Formula & Space group & Method & Width of hyperbolic range [eV] & Mean interband ε2 from 800 to 2500 nm \\
\hline
Sr$_{2}$Pt$_{3}$ZnGe$_{4}$ & P$\bar{4}$m2 & r2SCAN meta-GGA & 0.00 & 29 \\